DFT results

rev-vdW-DF2 predicts that the Mn_Mo-V_Te defect pair in a free-standing 2H-MoTe2 monolayer (remark: not checked against measurements) has a formation energy when neutral (from α-Mn, bcc Mo and solid Te) of 3.11 eV.